Simulation summary

TiB2 [P6/mmm, #191], C_i diffusion / r2SCAN+rVV10 on rescaled r2SCAN geometries (remark: not checked against measurements; one hop wasn't confirmed by a DFT saddle, so a barrier may be higher; reaching this path from the most stable site may cost more) / energy barrier to diffusion parallel to the (001) plane uncorrected for zero-point vibrations 0.13 eV / activation energy for migration in the (001) plane including r2SCAN zero-point energy 0.07 eV
monoclinic ZrO2 [P2_1/c, #14], point defect Y_Zr / r2SCAN with HSE06 band edges (remark: less sure for a partly filled d or f shell; the host's gap may be too narrow; the carriers probably lie mostly on the host's atoms; this method missed its lab check) / transition level (−1/+1) above E_v 0.78 eV / transition level (−1/+1) below E_c 4.43 eV
bare monoclinic HfO2(001), B atom (in BH4; bonded to 4 H, and to Hf of the surface) of reacted B2H6 (split into BH2 (on Hf and O) and BH4 (on Hf)), coverage 0.95 per nm² / PBEsol ΔSCF on r2SCAN+rVV10 geometries (remark: its lab check passed, but had no case like this; the surface is metastable, as it has a lower form; other products may be lower) / E_B(B 1s) (adsorbate-free surface E_vac = 0, calibrated to one experimental line) 194.43 eV
silanol-terminated SiO2 (α-cristobalite, (101) face) with 4.9 single ≡Si–OH sites per nm², C atom (in C3H8Si; bonded to 3 H and Si; one of 2 alike) of the adsorbed product of the step O-SiMe3* + H → O-SiMe2(CH2)* + H2 (earlier: SiMe3(NMe2) binds at O-H and loses NMe2 as HNMe2), 0.61 nm⁻² coverage / r2SCAN ΔSCF on r2SCAN+rVV10 geometries (remark: not checked against measurements; the product may have lower forms) / E_B(C 1s) − E_B(C 1s of C bonded to 3 H and one Si in SiMe3(NMe2) gas) 0.06 eV
Mo(110), with half a layer of O in threefold hollows (2×1), band of the wag of NH2 bonded to Mo and N (one mode per cell) at the reacting site after the step N2H4 → NHNH2* + H* (N2H4 dissociates at a bond to H), 1.1 nm² cell / r2SCAN+rVV10 (remark: such values missed their lab check in r2SCAN+rVV10; the product may have lower forms) / wave number (harmonic) 1104 1/cm / harmonic wavenumber ν̃ of the deuterated analogue (D instead of H) 803 1/cm
an adlayer of IrCp on Ir(100), 1.19 nm² cell / optB88-vdW//rev-vdW-DF2 (remark: not checked against measurements; a forced packing, past saturation) / mean energy of formation per adsorbate from Ir(s), CH4(g) and H2(g) at 5.0 per nm² 5.61 eV
reaction Ti(CH3)2Cp2* → Ti(CH3)Cp2* + CH3* on Si-terminated C54-TiSi2(111) precovered with 7.7 CH3 per nm², surface cell area 1.82 nm² / harmonic transition-state theory on r2SCAN+rVV10//rev-vdW-DF2 (remark: the same calculation in rev-vdW-DF2 missed its lab check on clean surfaces' barriers; the surface itself rearranges; may be too fast, as any rise to the separated fragments isn't counted) / log10 of the forward rate coefficient in s⁻¹ at 200 °C -0.2 / log10 of the forward rate coefficient in s⁻¹ at 300 °C 1.9 / log10 of the forward rate coefficient in s⁻¹ at 400 °C 3.4 / log10 of the reactive sticking coefficient at 300 °C, neglecting site blocking by the layer -10.4
initially bare Si(100), with buckled dimers (p(2×2)), then modified (added Br: 1.7 per nm²), recoil ejection of Br from the surface, kick along the outward normal to the Br atom, which has 1 Br-Si bond to the surface and is outermost, 1.18 nm² cell at 0 K / r2SCAN molecular dynamics (remark: not checked against measurements) / estimated residual outward kinetic energy of Br after escape, for a recoil energy of 4.976 eV 0.24 eV / estimated residual outward kinetic energy of Br after escape, for a recoil energy of 5.395 eV 0.74 eV
single Bi adatom on bare rutile TiO2(110), non-reacted adsorption configuration / HSE06+D3(BJ)//r2SCAN+rVV10 (remark: the same calculation in r2SCAN+rVV10 missed its lab check; depends on the slab's thickness) / atomic binding energy to the surface, referenced to the atom in vacuum (positive if bound) 1.17 eV
P impurity at the Σ27 (115)/[1-10] symmetric tilt grain boundary in fcc Cu, substituted for Cu, areal solute concentration 3.01 atoms/nm² / DFT-r2SCAN (remark: may depend on the cell's size) / shortest phosphorus-copper distance 2.40 Å / smallest distance between two P atoms 2.53 Å / QTAIM (Bader) atomic charge of the P solute -0.43 e / segregation-induced normal expansion of the grain boundary, relative to the undecorated boundary 0.00 Å
encounter complex in the gas-phase protolytic reaction of Ga(C2H5)3 with CH3CH2OH yielding Ga(CH3CH2O)(C2H5)2 and C2H6, singlet spin state / ωB97X-D3(BJ) / H–C separation for the bond created by the reaction 2.80 Å / H–C Mayer BO (bond made in the reaction) 0.00
(0001) face of β-Si3N4 (6.0 OH + 6.0 NH per nm²) after adsorption of 5.3 HCl per nm², 1.50 nm² surface cell / r2SCAN+rVV10 (remark: a rebuilt layer, which a real surface needn't reach; the starting surface has a lower form) / q_H from Bader charge analysis, averaged over added H with 1 N in the first coordination shell 0.47 e / d_H-N (avg.), added H bound to 1 N 1.031 Å